Simulation summary

compound	case	functional	remark	result
aqueous oxidation of the Si-H bond of Si(OSiH3)2(SiH3)-H (a cluster model of silicon's native oxide) by HO2⁻	multistep oxidation in 1 M etchant with 3 extra explicit solvent waters	ωB97M-V/C-PCM//B3LYP-D4	this method missed its lab check	Gibbs energy barrier at 25 °C (largest rise from the reactants or any minimum reached first) 61.0 kJ/mol; log10 of the Eyring rate per bond in s⁻¹ (25 °C, 1 mol/L of etchant) 2.1
amorphous Al2O3 film surface with an areal OH density of 7.2/nm²	reaction MoCl5 → MoCl4* + Cl* at a full inhibitor layer of dichlorodimethylsilane (bound by SiMe2Cl2 + H* → SiC2H6Cl* + HCl; 3.6 per nm²), lateral cell area: 1.11 nm²	HSE06-D3(BJ)//r2SCAN+rVV10	not checked against measurements; a surface atom is drawn up, over an unknown barrier; an inhibitor lifts off the surface, over an unknown barrier; includes a rearrangement of the surface; one patch of a glass that a learned potential made; other bonds change too; the slab has a lower form; the top may be a constrained point on the way into the layer	transition-state energy (relative to the separated reactants) 3.12 eV; shift of the transition-state energy by the inhibitor (inhibited less uninhibited surface, each at its best site) 5.08 eV